Computed values

the study of doping limits (r2SCAN, against HSE06's band edges) run on NiAs-type magnesium telluride finished: p-type doping limit above the VBM = -0.22 eV, E_CBM − E_pin for n-type doping = -0.50 eV
the study of doping limits (r2SCAN, against HSE06's band edges) run on Sc₂In₄O₉ (space group P-3c1, trigonal) finished: p-type doping limit above the VBM = 0.85 eV, E_CBM − E_pin for n-type doping = -0.52 eV